Computed values

Zr2S3 in R-3 by LDA (remark: doubtful: it includes the strain energy of another functional's geometry) → energy of formation -1.8 eV per atom
ordered InGaS2.5Se0.5 in C2 by PBEsol → energy of formation -0.5 eV per atom
SnNb8 in I4/mmm by r2SCAN → energy of formation -0.1 eV per atom
BaAg2VSe3S in P1 by PBEsol → energy of formation -0.8 eV per atom
TaNb2W5 in Cmcm by MS2 (remark: doubtful: it includes the strain energy of another functional's geometry) → energy of formation 0.0 eV per atom
Zn2Ag2Sr in P4/nmm by HSE06 (remark: doubtful: it includes the strain energy of another functional's geometry) → energy of formation -0.2 eV per atom
TiTaMo3 in Fmm2 by r2SCAN → energy of formation -0.1 eV per atom
InCu2Hf in Fm-3m by PBEsol → energy of formation -0.2 eV per atom
SnGaPd2Sr in P4/nmm by r2SCAN → energy of formation -0.7 eV per atom
Ge3AsP2 in C2/m by rVV10 → energy of formation 0.0 eV per atom
Au2Pt3Cr3 in Cmmm by PBEsol (remark: not the ground state) → energy of formation 0.1 eV per atom
Rb2NaIrBr6 in P-3m1 by PET-OMAD-S+D3(BJ) (machine-learned potential) → energy of formation -1.4 eV per atom
TiZn2Ag4GeSe8 in C2 by PET-MAD-S 1.6 (machine-learned potential) → energy of formation -0.6 eV per atom
AlPtMnTi in F-43m by PBEsol → energy of formation -0.7 eV per atom
Ir2Hf2Ca in I4/mmm by optB86b-vdW (remark: doubtful: it includes the strain energy of another functional's geometry) → energy of formation -0.8 eV per atom
Rh3Cu in P-6m2 by r2SCAN → energy of formation 0.1 eV per atom
CsLiCdTe2 in I-4m2 by r2SCAN → energy of formation -1.1 eV per atom
ordered PbS0.6Se0.2Te0.2 in Imm2 by LDA (remark: doubtful: it includes the strain energy of another functional's geometry) → energy of formation -0.5 eV per atom
Ag3In2Sn2 in C2/m by HSE06 (remark: doubtful: it includes the strain energy of another functional's geometry) → energy of formation 0.0 eV per atom
Rh2Ta in Pnma by HSE06 (remark: doubtful: it includes the strain energy of another functional's geometry) → energy of formation -0.8 eV per atom
InMg2N in P63/mmc by MS-B86bl (remark: doubtful: it includes the strain energy of another functional's geometry) → energy of formation -0.4 eV per atom
InNi4Sb in Cmcm by r2SCAN → energy of formation -0.2 eV per atom
Ca4S3 in R-3m by LDA (remark: doubtful: it includes the strain energy of another functional's geometry) → energy of formation -2.0 eV per atom
In3AlGaBP6 in Cm by HSE06 → energy of formation -0.3 eV per atom